Simulation summary

We ran r2SCAN+rVV10 on a single niobium atom on the (110) face of copper (remark: this method missed its lab check on metal adatoms; functionals disagree on its spin; one such structure, met by chance) and found that its ΔE_ads relative to the free atom, after incorporation into or rearrangement of the surface is -4.860 eV. When a single Ir adatom on Zn(0001) is calculated with r2SCAN+rVV10 (remark: this method missed its lab check on metal adatoms; one such structure, met by chance), the ΔE_ads relative to the free atom, after incorporation into or rearrangement of the surface is -7.592 eV.